1. Ti5Te4 [I4/m], Co substituting for Ti (12-fold site), 10% Co: hybrid DFT (HSE06) (remark: doubtful: the cells may differ in a second way, such as a distortion that only some of them made, so their differences needn't come from the stated change) net spin moment of the cell 2.078 μB, largest spin moment on one atom 1.990 μB
2. silver indium selenide (AgInSe2) [R-3m, #166], Pb at the Ag position (Pb_Ag), 1 out of 7: PET-MAD-S 1.6 (machine-learned potential) substitution energy -0.7 eV
3. TaCrGaC [P-3m1, #164]: DFT-PBEsol bulk modulus 203 GPa
4. Na2Li2ZrS3O [Cm, #8]: hybrid DFT (HSE06) volume 18 Å³/atom
5. Mo4Rh8CoNi3 [Cm, #8]: MACE-MPA-0 (machine-learned potential) shear modulus (Hill average) 122.2 GPa, Young's modulus (Hill average) 319.2 GPa, highest zone-centre vibration of the computed cell 233.6 cm⁻¹, energy of mixing from MoRh2Co and MoRh2Ni in the Amm2 structure -2.280 meV/atom, Poisson's ratio (Hill average) 0.306, longitudinal speed of sound in a polycrystal 6.309 km/s
6. (100) CaRhBi surface [Pnma, #62], 14.6-Å-thick slab: DFT-PBEsol density of states within about 0.2 eV of the Fermi level 0.557 states/eV per atom
7. Sr3Ga8 [P-1, #2], neutral Sr monovacancy (V_Sr) (14-fold site), 44-atom simulation cell, Ga-rich chemical potentials: DFT (r2SCAN) formation energy 1.2 eV
8. K2NaZnF6 [I4/m, #87], Al at the Zn position (Al_Zn), 1 out of 4: DFT (LDA) (remark: doubtful: it includes the strain energy of another functional's geometry) substitution energy -8.2 eV
9. Nb6SnPb [Pm-3, #200]: DFT (LDA) volume 18 Å³/atom
10. U2Pt2In [P4/mbm, #127], Cd at the In position (Cd_In), dopant: Cd, 16.7%: DFT-PBEsol (remark: not the ground state) density of states within about 0.4 eV of the Fermi level 2.439 states/eV per atom, spin polarisation near the Fermi level 63.05 %, net spin moment of the cell 20.48 μB, largest spin moment on one atom 1.537 μB
11. SrCu [R-3m, #166]: optB88-vdW density of states within about 0.2 eV of the Fermi level 0.558 states/eV per atom
12. Ta3B2, (101) thin film, thickness ≈ 9 Å: DFT (r2SCAN) density of states within about 0.2 eV of the Fermi level 0.452 states/eV per atom